First-principles data

At the GGA-PBEsol level, ordered Hf0.5Zr0.5N (space group P-3m1) shows a formation enthalpy of -1.6 eV/atom.